First-principles data

WC run on tetragonal AlAu (001) surface (P4/nmm), thickness t = 21.0 Å finished: surface energy σ = 1.0 J/m2
PET-OMat-S (machine-learned potential) run on tetragonal Ir₄Ti₄Zr₅ (101) surface (I4/m), thickness t = 7.9 Å finished: surface energy σ = 1.6 J/m2